formula & case & functional & remark & ΔE$_{B}$(Ga 2p) with respect to the pristine-film Ga average [eV] \\
\hline
amorphous InGaZnO4 & Ga atom (neighbours O at 1.82, 1.82, 1.86 and 1.87 Å; nearest metal Zn at 3.05 Å; 2.47 Å from the defect) at interstitial H (charge +1; as a hydroxyl; nearest metals Ga at 2.5 Å, Zn at 2.5 Å, Zn at 2.5 Å, Zn at 2.6 Å and Ga at 3.0 Å) & LAK ΔSCF on r2SCAN geometries & not checked against measurements; a learned potential made the glass; without the cell's charged background, about 0.2 eV higher per unit of positive charge & 0.35 \\